Calculated properties

vitreous SiO2, one CO2 molecule, at one cell's bottleneck, in a ring of 9 Si and 9 O atoms, centred 2.4 Å from the nearest atom of the undisturbed glass, closest contact C to O 2.53 Å | transition-state theory on r²SCAN+rVV10 (remark: not checked against measurements; a learned potential made the glass; may hold only below about 10^4 Pa; uncertain by an order of magnitude or more; a real film may be far more permeable) | log_10 of the 25 °C dilute-gas permeability through that cell, expressed in mol s⁻¹ m⁻¹ Pa⁻¹: -14.0